Calculated properties

Formula; Space group; Case; Theory; Remark; Result
In8As7P; F-43m; As vacancy, site 4a at 0 0 0, in the growth that favours it most; r2SCAN+rVV10 with HSE06 band edges; further charges may be stable; "formation energy with Fermi level at valence band top (charge +3) 1.58 eV; formation energy with Fermi level at valence band top (charge +2) 1.82 eV; formation energy with Fermi level at valence band top (charge +1) 1.37 eV; formation energy with Fermi level at valence band top (charge 0) 1.90 eV"
α-quartz GeO₂; -; potassium hopping between interstitial positions, q = +1; RPA+ on HSE06's orbitals; this method missed its lab check; migration barrier (along [0 0 1]) 0.25 eV